Computed values

CuBaAs [I41md, #109]
functional: PBEsol
elastic constant C44: 33.45 GPa
Poisson's ratio (Hill average): 0.249
longitudinal speed of sound in a polycrystal: 4.086 km/s
transverse speed of sound in a polycrystal: 2.362 km/s
elastic Debye temperature: 270.0 K

CZTS [I-4, #82], Ru atom occupying a Zn lattice site, 1 in every 5 substituted
functional: BLYP
net spin moment of the cell: 0.002 μB
largest spin moment on one atom: 0.001 μB

AlHf4C2Te [P-6m2, #187], (11-20) surface plane, 5.0-Å-thick slab
functional: HSE06
calculated band gap: 0.00 eV

cobalt metastannate [R-3, #148]
functional: r²SCAN
largest spin moment on one atom: 2.695 μB

CdPb3SeTe3 [Amm2, #38], (010) surface plane, 17.6-Å-thick slab
functional: HSE06
surface energy: 0.32 J/m2

Bi2InY [P4/mmm, #123]
functional: PET-OMat-S (machine-learned potential)
lowest optical phonon at the zone centre (negative if imaginary): 33.65 cm⁻¹

ZnRh3La2 [R-3m, #166], neutral H interstitial defect, vs. pure elements, 24 atoms/cell
functional: PET-MAD-S 1.6 (machine-learned potential)
formation energy: -0.16 eV

GaBa4 [I4/m, #87]
functional: PBEsol
formation energy: -0.18 eV/atom

L10 NiFe
functional: WC
density of states within about 0.4 eV of the Fermi level: 0.848 states/eV per atom
spin polarisation near the Fermi level: -16.86 %
largest spin moment on one atom: 2.519 μB
observed: Fe0.5Ni0.5 (alloy, Fm-3m): ordered moment 2.6 μB (for Fe, neutron diffraction and magnetometry)

Ta4CN3 [P-6m2, #187]
functional: vdW-DF2
calculated band gap: 0.00 eV

Zr2Hf6N [Fm-3m, #225]
functional: MACE-MPA-0 (machine-learned potential)
longitudinal speed of sound in a polycrystal: 3.673 km/s
transverse speed of sound in a polycrystal: 1.681 km/s
elastic Debye temperature: 206.8 K

Pt2TiMgSr [I-4m2, #119], (100) surface plane, 8.5-Å-thick slab
functional: HSE06
calculated band gap: 0.00 eV

IrRu5 [P-62m, #189], neutral Ru vacancy (next to 2 Ir and 10 Ru), periodic cell with 36 atoms
functional: SCAN+rVV10
density of states within about 0.4 eV of the Fermi level: 0.816 states/eV per atom

Al3In2P3As2 [Imm2, #44], (010) surface plane, 8.1-Å-thick slab
functional: LDA
ionization energy: 5.27 eV

NiCu [C2/m]
functional: PET-OMat-S (machine-learned potential)
volume: 11.2 Å³/atom

AlRbS2 [Ama2, #40], neutral Al vacancy, periodic cell with 48 atoms
functional: PBEsol
calculated widest gap near the Fermi level: 2.092 eV
calculated gap between filled and empty levels: 0.077 eV

Zr4C2SbS [P-6m2, #187], neutral Zr vacancy (site 2 of 2), vs. pure elements, 32 atoms/cell
functional: LDA
remark: doubtful: it includes the strain energy of another functional's geometry
formation energy: 4.70 eV

Al4Ti2Hf [I4/mmm, #139], (101) surface plane, 4.1-Å-thick slab
functional: r²SCAN+SOC
surface energy: 1.87 J/m2

T′-lanthanum cuprate [I4/mmm, #139], Y atom occupying a La lattice site, 1 in every 10 substituted
functional: PBEsol
lattice constant a: 3.947 Å
lattice constant c: 12.42 Å
mean distance from the doped site to its 4 nearest neighbours: 2.238 Å
change in volume per atom: -1.345 %

CoLa2Sr2Te2O12 [R-3, #148]
functional: MACE-MPA-0 (machine-learned potential)
shear modulus (Hill average): 45.24 GPa
Young's modulus (Hill average): 118.0 GPa
elastic constant C11: 189.8 GPa
elastic constant C12: 91.79 GPa
elastic constant C13: 54.50 GPa
elastic constant C33: 144.9 GPa

Ag2SbAlTe4 [I-4, #82], Zn atom occupying an Ag lattice site (site 2 of 2), 1 in every 10 substituted
functional: PBEsol
remark: doubtful: the moment doesn't fit the electron count, so bands are partly filled on this k-mesh
net spin moment of the cell: 0.740 μB
largest spin moment on one atom: 0.046 μB

SrH12O6Cl2 [P321], Br substituting for Cl, 1 in 4
functional: PET-OMat-S (machine-learned potential)
substitution energy: 0.52 eV

RbICl [P-1, #2], Ba atom occupying a Rb lattice site, 1 in every 10 substituted
functional: r²SCAN+D3(BJ)-ATM
substitution energy: -2.22 eV

Zn2CdTe3 [Cmc21, #36]
functional: HSE06
calculated band gap: 1.93 eV

Al2CuRu3 [P-3m1, #164], (10-10) surface plane, 10.9-Å-thick slab
functional: rev-vdW-DF2
density of states within about 0.2 eV of the Fermi level: 0.835 states/eV per atom

potassium nitrite [P21/c, #14], (010) surface plane, 9.5-Å-thick slab
functional: r²SCAN
calculated band gap: 2.67 eV

stannite HgCu2GeS4, Ni atom occupying a Hg lattice site, 1 in every 4 substituted
functional: SevenNet-0 (machine-learned potential)
substitution energy: -0.10 eV

CoIr2Ti4 [R-3m, #166]
functional: LDA
net magnetic moment: 0.04 μB/atom

NiPt2Ti3Ge3 [Imm2, #44]
functional: PBEsol
lowest optical phonon at the zone centre (negative if imaginary): 96.71 cm⁻¹

In2Cd3GeO8 [P1, #1], Ga atom occupying a Cd lattice site (site 1 of 3), 1 in every 6 substituted
functional: PBEsol
substitution energy: -1.95 eV

Ni8CoFe [P4/m, #83]
functional: r²SCAN
net magnetic moment: 1.05 μB/atom

CuKSe [P63/mmc, #194], (11-20) surface plane, 8.2-Å-thick slab
functional: HSE06
calculated band gap: 2.41 eV